First-principles data

At the rev-vdW-DF2 level, the band of the wag of H bonded to Ru and Si (2 modes per cell) at the reacting site after the step SiH3(NiPr2) → SiH3* + NiPr2* on clean Ru(0001) (1.0 nm² cell) (remark: not checked against measurements; the product may have lower forms) shows an out-of-plane IR intensity per cell of 0.0 km/mol.
At the r2SCAN+rVV10 level, one He atom in Sc2O3 (amorphous) (at one cell's lowest site, centred 2.19 Å from the nearest atom of the undisturbed glass, closest contact He to O 2.31 Å) (remark: not checked against measurements; a learned potential made the glass) shows a solution energy E_sol (gas-phase reference, negative = bound) of 0.61 eV and a zero-point correction to the dissolution energy of 0.08 eV.
At the one-shot HSE06 on r2SCAN+rVV10 orbitals and geometries level, a polar o-phase (Pca21) HfO2 (010) film with 6 layers of metal ions and vacuum on both sides (polar axis c, 2×1 cell, bare, doped with 1 Ti for Hf per 53 Å² cell, dopants in the outermost cation layer at the face with the higher vacuum level before doping) (remark: not checked against measurements) shows a solution energy E_sol referenced to rutile-phase TiO2 and monoclinic HfO2 of -0.636 eV per Ti.
At the DFT-r2SCAN level, interstitial Br (Br(i)) diffusion in Si3Ti5 [P63/mcm, hexagonal] (at the highest saddle for diffusion along [001], Br next to 3 Ti) shows a QTAIM atomic charge q(Br) of -0.94 e and a bromine atomic volume V from Bader partitioning of 20.8 Å3.
At the DFT-HSE06 level, H(As) in Al8As7Sb [F-43m, cubic] (an ordered alloy, on the 24g site with 4 Al neighbours at a mean 2.47 Å) shows a closest hydrogen–aluminum distance, charge state -2 of 1.63 angstrom and an off-center displacement of H (charge state -2) of 1.15 angstrom.
At the rev-vdW-DF2 level, the band of the symmetric Ni-Mo stretch of Mo bonded to Cl, three Ni and two O (mixed with the motion of the slab's own bonds; one mode per cell) at the reacting site after the step MoO2Cl2 → MoO2Cl* + Cl* on clean Ni(111) (0.8 nm² cell) (remark: the product may have lower forms) shows a ⟨d⟩ of the stretching bonds of 2.378 angstrom.
According to r2SCAN on HSE06 geometries, F on O's site next to a vacancy of La in hexagonal La2O3 [P-3m1] (charge -3, spin 1/2, on the O site with 4 La at a mean 2.39 Å, about Cs symmetry, nucleus: La with 6 O at 2.38 to 2.73 Å and 1 F at 2.48 Å, with the most spin, mean of 2 alike) has a net spin within the atom's Voronoi cell of 0.081 electrons.
At the DFT-HSE06 level, the F(O)-Nb(Zr) complex in monoclinic O2Zr (charge 0, spin 1, on the O site with 3 Zr at a mean 2.09 Å, about C1 symmetry, nucleus: O with 2 Zr at 2.04 to 2.07 Å and 1 Nb at 2.13 Å, 2.13 Å from the atom with the most spin) shows a ¹⁷O principal hyperfine coupling constant (smallest in magnitude) of -1.07 MHz, an intermediate-magnitude principal value of the ¹⁷O hyperfine tensor of 1.33 MHz, a largest-magnitude principal value of the ¹⁷O hyperfine tensor of 3.07 MHz and a core contribution to the ¹⁷O Fermi contact term of 0.33 MHz.
According to rev-vdW-DF2, the reaction Ti(CH3)2Cp2* → Ti(cyclo[CCHCHCHCH])(CH3)2(Cp)* + H* on Si-terminated C54-TiSi2(111) precovered with 8.8 Si per nm² (1.82 nm² cell) (remark: this method missed its lab check on clean surfaces' barriers; the search may have missed a lower arrangement of the layer) has an energy of the activated complex relative to the reactant in the gas phase of 0.16 eV.
According to r2SCAN+rVV10, the etch step *PH2 + *PH → *P + PH3(g) (PH3 forming from PH2 and a neighbouring PH; once the site has reacted with 3 HF) on bare InP(110) (1.47 nm² cell) (remark: the initial surface may have a lower form; the reference surface relaxed to a lower form) has a ZPVE correction to the reaction energy to the isolated products of -0.09 eV.
According to PBEsol with spin–orbit coupling + Landauer transport, N-decorated Σ3 (111)[1-10] STGB of BCC W (interstitial, 5.75 solute atoms per nm²) (remark: the same calculation in r2SCAN missed its lab check on pure metals' clean boundaries; the functionals differ widely on the added resistance; may not be converged) has an excess specific resistance relative to the clean boundary of 0.48 fΩ m², a RA product of 1.92 fΩ m², a R̄ of 60.3 % and an area-normalized Landauer conductance of 0.3142 ×10¹⁵ S/m².
According to DFT-PBEsol, the band of the antisymmetric Hf-O stretch of O bonded to three Hf and Mo (mixed with the Hf-F stretch of F bonded to Hf and Mo; one mode per cell) at the reacting site after the step MoF6 → MoF5* + F* on HfO2(-111) (monoclinic, clean surface) (1.3 nm² cell) (remark: not checked against measurements; other bonds also changed, which the equation doesn't show; the product may have lower forms; less sure, as it couples to atoms that were held; rough, from few k-points) has an IR intensity per cell summed over both in-plane directions of 160 km/mol.